Co (space group P63/mmc), in shear on (0001) along [2-1-10], other stresses relaxed
functional: DFT-PBEsol
remark: not checked against measurements; approximate; only a few wavevectors were tested
true stress at the first instability (an elastic one): 9.45 GPa
engineering shear strain at the first instability: 10.6 %